DFT-r2SCAN predicts that ScGaO3 (C2/c) has an energy of formation of -3.0 eV per atom.

r²SCAN+U predicts that VMnCuO₄ (#63) has an energy of formation of -1.9 eV per atom.

r²SCAN+U gives BaFe3(PO4)3 (Imma) an energy of formation of -2.4 eV per atom.

r²SCAN+rVV10 predicts that ZrSe₃ (zirconium triselenide) (#11) has an energy of formation of -1.2 eV per atom.